When the reaction Mo(CO)6 → Mo(CO)5* + CO on Cl-covered α-cristobalite SiO2(101) (Cl coverage 4.9 nm⁻²) (supercell area 1.63 nm², p_gas = 10 Pa) is calculated with transition-state theory on r2SCAN+rVV10 (remark: this method missed its lab check on sticking probabilities), the log10 of net reaction events per site per second at 150 °C, disregarding competing reactions is -12.2, the log10 of net reaction events per site per second at 250 °C, disregarding competing reactions is -9.7, the log10 of net reaction events per site per second at 350 °C, disregarding competing reactions is -7.9 and the log10 of net reaction events per site per second at 450 °C, disregarding competing reactions is -6.7.